Computed values

At the hybrid DFT (HSE06) level, (Ti_WV_Se) pair in suspended monolayer 2H-WSe2 (remark: the spin is unsure; such sites, shapes and spins missed their lab check) shows a net magnetic moment from spin at q = +1 of 1 μ_B and a net magnetic moment from spin at q = 0 of 2 μ_B.

According to r2SCAN+rVV10, a full inhibitor layer of ethanol (bound by EtOH + OH* → C2H5O* + H2O) on amorphous MoO3 slab with a surface OH density of 4.1 per nm², modeling the native oxide on molybdenum (in-plane cell area 1.46 nm², areal density of 3.4 molecules/nm²) (remark: one patch of a glass that a learned potential made) has a mean O-Mo bond length to the surface of 1.92 angstrom, a mean net Bader charge of the largest adsorbed fragment per molecule of -0.40 e and a μ_cell(inhibited) − μ_cell(uninhibited), positive for the positive end outward of 0.89 e Å.

At the r2SCAN + T-matrix and Boltzmann transport level, Mn on Mg's site in MgO (Fm-3m) (neutral, 5 unpaired electrons, 1e20 defects/cm³) (remark: this method missed its lab check; leaves out scattering by the defect's spin or reorientation) shows a defect contribution to the mean phonon scattering rate at 2 THz of 0.18 ns⁻¹, a defect contribution to the mean phonon scattering rate at 3 THz of 1.2 ns⁻¹, a defect contribution to the mean phonon scattering rate at 4 THz of 6.4 ns⁻¹, a defect contribution to the mean phonon scattering rate at 6 THz of 160 ns⁻¹, a defect contribution to the mean phonon scattering rate at 8 THz of 42 ns⁻¹ and a defect contribution to the mean phonon scattering rate at 12 THz of 64 ns⁻¹.

According to rev-vdW-DF2//r2SCAN+rVV10, the reaction Al-O-H* + Hf(NMe2)4 → Al-O-Hf(NMe2)3* + HNMe2 (next cycle's ligand exchange; following O-H* + AlMe3 → O-AlMe2* + CH4 and then O-AlMe2* + H2O → O-AlMe(OH)* + CH4 and then O-AlMe(OH)* + H2O → O-Al(OH)2* + CH4; the grafted Al is bonded to one O and one OH of the surface) on SiO2(101) surface (α-cristobalite) bearing 4.9 OH/nm² as single silanols (1.63 nm² supercell) (remark: not checked against measurements; other bonds change too) has a reaction energy ΔE, separated reactants → separated products of -0.57 eV, a pre-desorption reaction energy, from separated reactants to adsorbed products of -2.06 eV and an energy needed to release the adsorbed product into the gas phase of 1.49 eV.

According to ωB97X-D3(BJ), the transition state of the gas-phase oxidative addition RuCl4 + H2 → RuH2Cl4 (singlet path) (remark: spin-contaminated) has a magnitude of the imaginary vibrational frequency of 117 cm-1, a Hirshfeld partial charge summed over the first reactant's atoms of -0.15 e and a magnitude of the net spin population on the first reactant's atoms of 0.00.

At the RPBE//rev-vdW-DF2 level, the loss of the acac ligand from Al(acac)I2* yielding AlI2* + acac* on the Al/Rh termination of RhAl(110) (acac: acetylacetonate) (remark: this method puts whole depositions too far uphill; an adsorbate has partly split; a pose with a barely broken bond is lower) shows an energy of reaction with all species adsorbed separately of 2.10 eV.

According to PBEsol on r2SCAN+rVV10 geometries, a free-standing (110) slab of polar orthorhombic (Pca21) HfO2 with 12 cation layers (uncapped clean surfaces, c-axis polar) (remark: not checked against measurements) has a γ_surf (mean of both faces) of 1.69 J/m^2, a relative energy with the bulk monoclinic (P21/c) phase set to zero of 379.7 meV per cation, a parent-crystal ΔE vs. bulk monoclinic (P21/c) of 60.0 meV per cation and an absolute difference in E_vac between the top and bottom surfaces of 0.01 eV.

According to PBEsol ΔSCF on r2SCAN+rVV10 geometries, a surface N atom (bonded to 2 H and Si, and to Hf of the adsorbate; 0.1 Å above the adsorbate-free surface's top heavy atom) beside intact adsorbed HfF4 on Si3N4 (amorphous, 4.3 NH2 + 4.3 NH per nm²) (surface concentration Γ = 0.86 nm⁻²) (remark: its lab check passed, but had no case like this; one small patch, and a learned potential made the glass; the surface is metastable, as it has a lower form) has a N 1s core-level binding energy (CLBE, from the surface's pre-adsorption vacuum level, aligned to one measured peak) of 403.45 eV and a N 1s core-level shift with respect to the substrate line of 2.28 eV.

According to B2GP-PLYP-D3(BJ)//ωB97X-D3(BJ), the gas-phase ion-pair formation e⁻ + NbOF → NbF⁺ + O⁻ + e⁻ (remark: not checked against measurements; an electronic state is unsure) has a thermochemical reaction threshold ΔE(0 K) of 13.61 eV.

According to PBE0-D3(BJ)//ωB97X-D3(BJ), the gas-phase dissociation Fe(CO)3(NMe3) → Fe(CO)3 + NMe3 (remark: not checked against measurements) has a D_0 of 1.37 eV.

According to r2SCAN+rVV10, the reaction GaCl* + 2 F* → Ga vacancy + GaF2Cl(g) at a top Ga atom (originally bonded to 3 F and 2 O) on fluorinated (010)-oriented beta-phase Ga2O3, fluorine areal density 11.6×10¹⁴ cm⁻² (1.37 nm² supercell) (remark: not checked against measurements; the surface is metastable, as it has a lower form) has an energy required for desorption of the etch product of 4.94 eV.

According to r2SCAN+rVV10, Mo single atom on free-standing graphene with a V_C defect whose 3 nearest-neighbour atoms are substituted by N (remark: not checked against measurements; leaving the opening costs more) has an out-of-plane migration barrier through the layer from the landing site of 2.60 eV.

According to r2SCAN+rVV10, a free-standing (010) slab of polar orthorhombic (Pca21) Hf0.5Zr0.5O2 with 6 cation layers (polar axis: c, cation order: alternating Hf/Zr planes, biaxial strain: +1.5%, adsorbates: none) (remark: not checked against measurements; it may have no barrier to the lower form; only metastable) has a mid-film polar off-centering as a proportion of bulk, measured along the bulk off-centering direction of 115 %, a magnitude of the in-plane cation–anion polar displacement at the film center of 0.316 angstrom and an out-of-plane polar displacement of cations relative to anions at the film centre (magnitude) of 0.000 angstrom.

According to optB88-vdW//rev-vdW-DF2, AlI adsorbed on the Mo (110) facet (remark: the same calculation in rev-vdW-DF2 missed its lab check) has a chemisorption or physisorption energy (negative if bound) of -3.08 eV and an energy of formation from Al(s), HI(g) and H2(g) of -2.76 eV.

According to LC-ωPBE-D3(BJ)/SMD//B3LYP-D4, the aqueous cleavage of the Si-O bond of Si(CH3)2(OH)-OSiH3 (a cluster model of a low-k organosilicate) by water (helped by H3PO4) (3 further explicit waters, etchant at 1 mol/L, associative path) (remark: this method missed its lab check; the change with temperature is unreliable) has a log10 k (Eyring, per bond, k in s⁻¹, 80 °C, 1 M etchant) of -3.4 and a log10 k (Eyring, per bond, k in s⁻¹, 160 °C, 1 M etchant) of -2.4.

According to rev-vdW-DF2, the sublimation 1/2 Zn2(C6H19N4Si)2(Et)2(s) → ZnC8H24N4Si(g) (C6H19N4Si has SMILES CN(C)[Si]([NH-])(N(C)C)N(C)C) (molecular solid, P21/c, 2 f.u. per primitive cell) (remark: this method missed its lab check on differences between like compounds; this functional's sublimation energies depend on the pseudopotentials) has a static sublimation energy without vibrational contributions of 140.0 kJ mol⁻¹ and a subl. enthalpy (298 K, ΔE_static − 2RT approximation) of 135.1 kJ mol⁻¹.

At the scalar-relativistic LDA level, an isolated neutral Cu–Cd atom pair (lowest electronic state found, head-on collision, vs. center-of-mass energy) (remark: not checked against measurements) shows a turning-point distance for a collision energy of 1 eV of 1.900 angstrom, a turning-point distance for a collision energy of 3 eV of 1.778 angstrom, a turning-point distance for a collision energy of 10 eV of 1.576 angstrom, a turning-point distance for a collision energy of 30 eV of 1.353 angstrom, a turning-point distance for a collision energy of 100 eV of 1.094 angstrom and a turning-point distance for a collision energy of 300 eV of 0.851 angstrom.

At the DFT (r2SCAN) level, the Σ37 (610)[001] symmetric tilt grain boundary in fcc Ag shows a minimum Ag-Ag distance of 2.68 angstrom.

According to LC-ωPBE + transition-state theory with a kT/h prefactor, a dangling bond on a Ge atom bound to three Si atoms in the vicinity of the unstrained Si0.75Ge0.25(001)–SiO2 interface (0.5 Å into the Si0.75Ge0.25 from interface 2, total charge 0, reaction: Ge• + H2 → Ge-H + H) (remark: one path at one site in one model; the released atom ends up bonded, not free; the reactants have a lower arrangement; the same calculation in HSE06 missed its lab check) has a log10 of the forward rate constant (s⁻¹) from the ZPE-corrected barrier at 125 °C of 7.5 and a log10 of the forward rate constant (s⁻¹) from the ZPE-corrected barrier at 400 °C of 10.0.

At the HSE06-D3(BJ)//r2SCAN+rVV10 level, the etch step (*Ge)SiF3 → *GeF + SiF2(g) (SiF2 leaving; once the site has reacted with 2 F2) on Si0.5Ge0.5(100)-(2×1), with one F on each dimer atom (at a site where one Si atom starts bonded to F at 1.56, F at 1.59, F at 1.59, Ge at 2.36 Å, 1.22 nm² cell) (remark: r2SCAN+rVV10 missed its lab check on desorption; one random arrangement of the alloy; other bonds change too) shows a reaction energy to the separated products of 3.36 eV.

According to r2SCAN on r2SCAN+rVV10 geometries, a Cl atom (in ClMoO2; bonded to Mo) of the adsorbed product of the step Si-H* + MoO2Cl2 → Si-MoO2Cl* + HCl on hydrogen-terminated silicon (110) with one hydrogen atom on each outermost silicon atom (surface concentration Γ = 0.80 nm⁻²) (remark: the product may have lower forms; less sure, as electrons probably drifted into a level that the hole pulls down) has a final-state Bader charge of Cl, including the core-hole charge of 0.10 e and a gain in QTAIM electron population of the adsorbate due to the core hole (exaggerates the charge transfer) of 0.45.

According to DFT (LDA), tetragonal (P42/nmc) HfO2 with Zr on 50% of the cation sites (stress-free, one quasi-random Hf16Zr16O64 cell) (remark: the same calculation in r2SCAN+rVV10 missed its lab check) has a ΔE vs. Pca2_1 of 39.1 meV per formula unit.

According to r2SCAN+rVV10, a polar Pca2_1 Hf0.5Zr0.5O2(111) slab between the (0001) faces of two ruthenium electrodes shorted together (6 cation planes thick, ordered alloy, hcp Ru strained to fit the film, abrupt single-domain model, polarization counted from cubic fluorite, polarized from bottom to top, with one added O atom just under cation plane 2 from the bottom (by its place in the cubic fluorite), one per 45 Å², neutral cell, planes counted from the interface that the polarization points away from) (remark: not checked against measurements; the defect is spread over several sites) has a local band energy relative to E_F in cation plane 1, with the defect minus without of 0.30 eV, a local band energy relative to E_F in cation plane 2, with the defect minus without of 0.37 eV, a local band energy relative to E_F in cation plane 3, with the defect minus without of 0.42 eV, a local band energy relative to E_F in cation plane 4, with the defect minus without of 0.28 eV, a local band energy relative to E_F in cation plane 5, with the defect minus without of 0.16 eV and a local band energy relative to E_F in cation plane 6, with the defect minus without of 0.04 eV.

At the PW6B95-D3(BJ)//ωB97X-D3(BJ) level, the pre-reaction complex of the gas-phase protolysis MoO2Br2 + HCOOH → MoO2(HCOO)Br + HBr (spin multiplicity 1) (remark: not checked against measurements) shows a 298 K enthalpy referenced to the isolated reactants of -42.6 kJ mol⁻¹.